Q: What does DFT-PBEsol give for Pca2₁ Hf₀.₅Zr₀.₅O₂ with 12.5% Ce on the cation sites ((001) film at 0% biaxial strain, one quasi-random Hf14Zr14Ce4O64 cell, single domain, axis 1 the long one and 3 along the polarization as counted from fluorite) (remark: not checked against measurements)?
A: The effective piezoelectric coefficient d33,f of a clamped film along the film normal is -4.15 pm/V.

Task: estimate the r²SCAN+rVV10 result for wurtzite-structure GaN with 33.3% of its cation sites occupied by Gd ((0001) film at +1% biaxial strain, one quasi-random Ga32Gd16N48 cell, single domain) (remark: this method missed its lab check).
Answer: effective piezoelectric coefficient d33,f of a clamped film along the film normal 8.23 pm/V

Task: estimate the r²SCAN+rVV10 result for ZrO₂, polar orthorhombic phase (Pca21) ((101) film at -3% biaxial strain, single domain, axis 1 the long one and 3 along the polarization as counted from fluorite) (remark: not checked against measurements).
Answer: effective piezoelectric coefficient d33,f of a clamped film along the film normal -7.66 pm/V

Task: estimate the DFT-PBEsol result for wurtzite AlN with Mg on 8.33% of the cation sites and Zr on 8.33% of the cation sites ((0001) film at +1% biaxial strain, one quasi-random Al40Mg4Zr4N48 cell, single domain) (remark: the same calculation in r2SCAN+rVV10 missed its lab check).
Answer: effective piezoelectric coefficient d33,f of a clamped film along the film normal 9.16 pm/V

Q: What does DFT (LDA) give for wurtzite GaN co-doped with Mg (8.33% of cation sites) and Ti (8.33% of cation sites) ((0001) film at 0% biaxial strain, one quasi-random Ga40Mg4Ti4N48 cell, single domain) (remark: the same calculation in r2SCAN+rVV10 missed its lab check)?
A: The effective piezoelectric coefficient d33,f of a clamped film along the film normal is 3.06 pm/V.

Q: What does r²SCAN+rVV10 give for wurtzite AlN with Zr on 6.25% of the cation sites and compensating vacancies on 2.08% of the cation sites ((0001) film at +2% biaxial strain, one quasi-random Al44Zr3N48 cell, single domain) (remark: this method missed its lab check)?
A: The effective piezoelectric coefficient d33,f of a clamped film along the film normal is 9.32 pm/V.

Task: estimate the DFT-PBEsol result for polar orthorhombic (Pca21) ZrO2 with Gd on 6.25% of the cation sites and compensating vacancies on 1.56% of the O sites ((001) film at -1% biaxial strain, one quasi-random Zr30Gd2O63 cell, single domain, axis 1 the long one and 3 along the polarization as counted from fluorite) (remark: not checked against measurements; functionals disagree widely).
Answer: effective piezoelectric coefficient d33,f of a clamped film along the film normal -2.06 pm/V

Q: What does DFT (LDA) give for polar orthorhombic (Pca21) Hf0.5Zr0.5O2 with Ga on 12.5% of the cation sites and Nb on 12.5% of the cation sites (stress-free, one quasi-random Hf12Zr12Ga4Nb4O64 cell, single domain, axis 1 the long one and 3 along the polarization as counted from fluorite) (remark: not checked against measurements; functionals disagree widely)?
A: The d33,f piezo coefficient of a clamped thin film (c-axis direction) is -5.01 pm/V.

Q: What does DFT-r2SCAN give for Pca2₁ Hf₀.₅Zr₀.₅O₂ with 6.25% Ti on the cation sites ((001) film at 0% biaxial strain, one quasi-random Hf15Zr15Ti2O64 cell, single domain, axis 1 the long one and 3 along the polarization as counted from fluorite) (remark: not checked against measurements)?
A: The effective piezoelectric coefficient d33,f of a clamped film along the film normal is -4.98 pm/V.

Task: estimate the DFT-r2SCAN result for wurtzite AlN with Ca on 16.7% of the cation sites and Zr on 16.7% of the cation sites ((0001) film at -1% biaxial strain, one quasi-random Al32Ca8Zr8N48 cell, single domain) (remark: the same calculation in r2SCAN+rVV10 missed its lab check).
Answer: effective piezoelectric coefficient d33,f of a clamped film along the film normal 6.23 pm/V

Task: estimate the r²SCAN+rVV10 result for Hf₀.₅Zr₀.₅O₂:Ba (Pca2₁, 6.25% cation-site substitution, 3.12% of O sites vacant for charge balance) ((111) film at -2% biaxial strain, one quasi-random Hf15Zr15Ba2O62 cell, single domain, axis 1 the long one and 3 along the polarization as counted from fluorite) (remark: not checked against measurements).
Answer: effective piezoelectric coefficient d33,f of a clamped film along the film normal -9.95 pm/V

Q: What does r²SCAN+rVV10 give for HfO₂:Be (Pca2₁, 3.12% cation-site substitution, 1.56% of O sites vacant for charge balance) ((111) film at +2% biaxial strain, one quasi-random Hf31BeO63 cell, single domain, axis 1 the long one and 3 along the polarization as counted from fluorite) (remark: not checked against measurements)?
A: The effective piezoelectric coefficient d33,f of a clamped film along the film normal is 0.00 pm/V.

Q: What does DFT (LDA) give for hexagonal wurtzite GaN ((0001) film at -3% biaxial strain, single domain) (remark: not checked against measurements)?
A: The effective piezoelectric coefficient d33,f of a clamped film along the film normal is 1.10 pm/V.

Q: What does DFT (LDA) give for wurtzite ZnO with Be on 25% of the cation sites ((0001) film at +1% biaxial strain, one quasi-random Zn36Be12O48 cell, single domain) (remark: the same calculation in r2SCAN+rVV10 missed its lab check)?
A: The effective piezoelectric coefficient d33,f of a clamped film along the film normal is 5.28 pm/V.

Task: estimate the DFT-PBEsol result for Pca2₁ HfO₂ with 6.25% Ti on the cation sites ((001) film at -2% biaxial strain, one quasi-random Hf30Ti2O64 cell, single domain, axis 1 the long one and 3 along the polarization as counted from fluorite) (remark: not checked against measurements).
Answer: effective piezoelectric coefficient d33,f of a clamped film along the film normal -1.66 pm/V

Q: What does DFT-PBEsol give for Pca2₁ ZrO₂ with 12.5% Ce on the cation sites ((001) film at +2% biaxial strain, one quasi-random Zr28Ce4O64 cell, single domain, axis 1 the long one and 3 along the polarization as counted from fluorite) (remark: not checked against measurements)?
A: The effective piezoelectric coefficient d33,f of a clamped film along the film normal is -7.37 pm/V.

Task: estimate the r²SCAN+rVV10 result for wurtzite-structure AlN with 33.3% of its cation sites occupied by Lu ((0001) film at +3% biaxial strain, one quasi-random Al32Lu16N48 cell, single domain) (remark: this method missed its lab check).
Answer: effective piezoelectric coefficient d33,f of a clamped film along the film normal 15.86 pm/V

Task: estimate the DFT-PBEsol result for wurtzite-structure AlN with 33.3% of its cation sites occupied by Gd ((0001) film at +2% biaxial strain, one quasi-random Al32Gd16N48 cell, single domain) (remark: the same calculation in r2SCAN+rVV10 missed its lab check).
Answer: effective piezoelectric coefficient d33,f of a clamped film along the film normal 11.51 pm/V

Task: estimate the DFT-r2SCAN result for ZrO₂:Sr (Pca2₁, 3.12% cation-site substitution, 1.56% of O sites vacant for charge balance) ((001) film at 0% biaxial strain, one quasi-random Zr31SrO63 cell, single domain, axis 1 the long one and 3 along the polarization as counted from fluorite) (remark: not checked against measurements).
Answer: effective piezoelectric coefficient d33,f of a clamped film along the film normal -3.85 pm/V

Task: estimate the r²SCAN+rVV10 result for wurtzite AlN co-doped with Ca (8.33% of cation sites) and Ti (8.33% of cation sites) ((0001) film at +3% biaxial strain, one quasi-random Al40Ca4Ti4N48 cell, single domain) (remark: this method missed its lab check).
Answer: effective piezoelectric coefficient d33,f of a clamped film along the film normal 11.22 pm/V

Q: What does r²SCAN+rVV10 give for wurtzite-structure GaN with 33.3% of its cation sites occupied by La ((0001) film at 0% biaxial strain, one quasi-random Ga32La16N48 cell, single domain) (remark: this method missed its lab check)?
A: The effective piezoelectric coefficient d33,f of a clamped film along the film normal is 4.96 pm/V.

Q: What does DFT-PBEsol give for ZrO₂:Ga (Pca2₁, 6.25% cation-site substitution, 1.56% of O sites vacant for charge balance) ((111) film at -1% biaxial strain, one quasi-random Zr30Ga2O63 cell, single domain, axis 1 the long one and 3 along the polarization as counted from fluorite) (remark: not checked against measurements; the polar phase is strongly distorted; functionals disagree widely)?
A: The effective piezoelectric coefficient d33,f of a clamped film along the film normal is -9.02 pm/V.

Task: estimate the DFT (LDA) result for wurtzite-structure Al₀.₆₇Sc₀.₃₃N with 16.7% of its cation sites occupied by La ((0001) film at +1% biaxial strain, one quasi-random Al24Sc16La8N48 cell, single domain) (remark: the same calculation in r2SCAN+rVV10 missed its lab check).
Answer: effective piezoelectric coefficient d33,f of a clamped film along the film normal 14.61 pm/V

Q: What does r²SCAN+rVV10 give for polar orthorhombic (Pca21) Hf0.5Zr0.5O2 with Gd on 6.25% of the cation sites and compensating vacancies on 1.56% of the O sites ((111) film at -3% biaxial strain, one quasi-random Hf15Zr15Gd2O63 cell, single domain, axis 1 the long one and 3 along the polarization as counted from fluorite) (remark: not checked against measurements)?
A: The effective piezoelectric coefficient d33,f of a clamped film along the film normal is -5.68 pm/V.

Task: estimate the DFT-PBEsol result for wurtzite AlN with O on 6.25% of the anion sites and compensating vacancies on 2.08% of the cation sites ((0001) film at -1% biaxial strain, Al47N45O3 cell, single domain) (remark: the same calculation in r2SCAN+rVV10 missed its lab check).
Answer: effective piezoelectric coefficient d33,f of a clamped film along the film normal 3.77 pm/V

Q: What does DFT-r2SCAN give for polar orthorhombic (Pca21) Hf0.5Zr0.5O2 with Al on 6.25% of the cation sites, Ge on 3.12% of the cation sites and compensating vacancies on 1.56% of the O sites (stress-free, one quasi-random Zr15Hf14Al2GeO63 cell, single domain, axis 1 the long one and 3 along the polarization as counted from fluorite) (remark: not checked against measurements)?
A: The d33,f piezo coefficient of a clamped thin film (c-axis direction) is -3.88 pm/V.

Q: What does DFT-PBEsol give for ZrO₂:Ba (Pca2₁, 3.12% cation-site substitution, 1.56% of O sites vacant for charge balance) ((001) film at -3% biaxial strain, one quasi-random Zr31BaO63 cell, single domain, axis 1 the long one and 3 along the polarization as counted from fluorite) (remark: not checked against measurements; functionals disagree widely)?
A: The effective piezoelectric coefficient d33,f of a clamped film along the film normal is -1.78 pm/V.

Task: estimate the DFT-HSE06 result for Hf₀.₂₅Zr₀.₇₅O₂:Gd (Pca2₁, 12.5% cation-site substitution, 3.12% of O sites vacant for charge balance) (stress-free, one quasi-random Zr21Hf7Gd4O62 cell, single domain, axis 1 the long one and 3 along the polarization as counted from fluorite) (remark: not checked against measurements; the polar phase is strongly distorted; a more distorted form of the stress-free polar phase is lower; linear only in small strains; functionals disagree widely).
Answer: d33,f piezo coefficient of a clamped thin film (c-axis direction) -1.79 pm/V

Q: What does DFT-PBEsol give for wurtzite AlN co-doped with Mg (16.7% of cation sites) and Hf (16.7% of cation sites) ((0001) film at +2% biaxial strain, one quasi-random Al32Mg8Hf8N48 cell, single domain) (remark: the same calculation in r2SCAN+rVV10 missed its lab check)?
A: The effective piezoelectric coefficient d33,f of a clamped film along the film normal is 21.11 pm/V.

Task: estimate the r²SCAN+rVV10 result for wurtzite-structure Al₀.₆₇Sc₀.₃₃N with 8.33% of its cation sites occupied by Y ((0001) film at +3% biaxial strain, one quasi-random Al28Sc16Y4N48 cell, single domain) (remark: this method missed its lab check; functionals disagree widely).
Answer: effective piezoelectric coefficient d33,f of a clamped film along the film normal 28.23 pm/V

Q: What does DFT-PBEsol give for wurtzite AlN co-doped with Zn (16.7% of cation sites) and Hf (16.7% of cation sites) ((0001) film at -2% biaxial strain, one quasi-random Al32Zn8Hf8N48 cell, single domain) (remark: the same calculation in r2SCAN+rVV10 missed its lab check)?
A: The effective piezoelectric coefficient d33,f of a clamped film along the film normal is 5.86 pm/V.

Q: What does DFT (LDA) give for wurtzite Al0.75Sc0.25N with Zr on 6.25% of the cation sites and compensating vacancies on 2.08% of the cation sites ((0001) film at +3% biaxial strain, one quasi-random Al32Sc12Zr3N48 cell, single domain) (remark: the same calculation in r2SCAN+rVV10 missed its lab check; functionals disagree widely)?
A: The effective piezoelectric coefficient d33,f of a clamped film along the film normal is 32.00 pm/V.